8H-ZnS, Ti on the Zn site (Ti(Zn)) (site 4 of 4), sublattice concentration 1/24 | r²SCANh (remark: doubtful) | theoretical maximum bandgap in the neighbourhood of the Fermi energy: 1.661 eV; vs measured: undoped ZnS (8H, P63mc): band gap = 3.83 eV
AlSeAt (space group C2/m), neutral native At interstitial (At(i)), 36-atom supercell | DD-PBE0 (remark: doubtful) | theoretical maximum bandgap in the neighbourhood of the Fermi energy: 1.353 eV | theoretical electronic gap between occupied and empty levels: 1.353 eV
Sr3Gd4O9 (space group R3), neutral native Sr interstitial (Sr(i)), 32-atom supercell | DD-r²SCANH | theoretical maximum bandgap in the neighbourhood of the Fermi energy: 3.763 eV | theoretical electronic gap between occupied and empty levels: 0.458 eV | net magnetic moment of the simulation cell (spin only): 56 μ_B | highest spin moment of any atom: 7.010 μ_B
MgZn7SSe7 (space group Cm), neutral Mg on the Zn site (Mg(Zn)) (site 5 of 5), 32-atom supercell | HSE06 | theoretical maximum bandgap in the neighbourhood of the Fermi energy: 2.802 eV | theoretical electronic gap between occupied and empty levels: 2.802 eV
Pb8Se3Te5 (space group Pmm2) | HSE06 | theoretical maximum bandgap in the neighbourhood of the Fermi energy: 0.827 eV | theoretical electronic gap between occupied and empty levels: 0.827 eV
SrCuInS3 (space group Cmcm), Br on the S site (Br(S)) (5-fold site), sublattice concentration 1/18 | AM05 | theoretical maximum bandgap in the neighbourhood of the Fermi energy: 0.406 eV | theoretical electronic gap between occupied and empty levels: 0.000 eV
AlB2PAs2 (space group Imm2) | r²SCAN+rVV10 | theoretical maximum bandgap in the neighbourhood of the Fermi energy: 0.914 eV | theoretical electronic gap between occupied and empty levels: 0.914 eV
Ba2BiSbO6 (space group R-3), Zn substituting for Bi, 1 in 4 | HSE06 | theoretical maximum bandgap in the neighbourhood of the Fermi energy: 2.485 eV | theoretical electronic gap between occupied and empty levels: 0.000 eV
Sn2Si5Ge7 (space group P1), neutral Si on the Sn site (Si(Sn)) (site 1 of 2), 28-atom supercell | PBEsol | theoretical maximum bandgap in the neighbourhood of the Fermi energy: 0.310 eV | theoretical electronic gap between occupied and empty levels: 0.310 eV
Al5NP4 (space group I-4), neutral N-on-P antisite, 30-atom cell | M05-2X | theoretical maximum bandgap in the neighbourhood of the Fermi energy: 4.299 eV | theoretical electronic gap between occupied and empty levels: 4.299 eV
Sc2InN3 (space group Pmmm) | PBEsol | theoretical maximum bandgap in the neighbourhood of the Fermi energy: 0.661 eV | theoretical electronic gap between occupied and empty levels: 0.661 eV
In3Ga2P4As (space group Cm), neutral In on the Ga site (In(Ga)) (site 1 of 2), 30-atom supercell | mBJ | theoretical maximum bandgap in the neighbourhood of the Fermi energy: 1.612 eV | theoretical electronic gap between occupied and empty levels: 1.612 eV